First-principles data

v2-sregTM gives Sr₂IrPtGa₄ (space group Pm, No. 6) a theoretical electronic band gap of 0.00 eV.